Q: What does DD-PBE0 on HSE06 geometries give for the Cu–Mg complex (Cu_Zn–Mg_Zn) in wurtzite OZn (charge 0, spin 1/2, about C1 symmetry, nucleus: Zn with 4 O at 1.96 to 1.99 Å, 3.17 Å from the atom with the most spin)?
A: The quadrupole coupling eQVzz/h of ⁶⁷Zn is 4.98 MHz and the net spin on the atom (in its Voronoi cell) is 0.001 electrons.